Simulation summary

Calculations on K2Be2TeS4 [Cccm, orthorhombic] with r²SCAN, of the electrons alone, at long wavelengths yield a birefringence of 0.855 and an optical refractive index of 2.360.

With r²SCAN, of the electrons alone, at long wavelengths, we obtain for CsHgScSe3 [P21/m, monoclinic] a birefringence of 0.644 and an optical refractive index of 2.513.

With r²SCAN, of the electrons alone, at long wavelengths, we obtain for CsAlSiS4 [C2, monoclinic] a birefringence of 0.213 and an optical refractive index of 1.722.

Calculations on NbOCl3 [P-421m, tetragonal] with r²SCAN, of the electrons alone yield a birefringence of 0.086 and an optical refractive index of 1.923.

With r²SCAN, of the electrons alone, at long wavelengths, we obtain for PtGa2Te4 [I4/m, tetragonal] a birefringence of 0.017 and an optical refractive index of 3.441.

With r²SCAN, of the electrons alone, at long wavelengths, we obtain for Pr2SiO4(CN2) [P-1, triclinic] a birefringence of 0.266 and an optical refractive index of 1.945.

Calculations on Mo3O9·H2O [Cm, monoclinic] with r²SCAN, of the electrons alone, at long wavelengths yield a birefringence of 0.316 and an optical refractive index of 2.246.

Calculations on orthorhombic CaCl2 [Pnnm] with r²SCAN, of the electrons alone yield a birefringence of 0.024 and an optical refractive index of 1.646. Experimentally, it has a refractive index of 1.52 (at 589 nm, 298 K).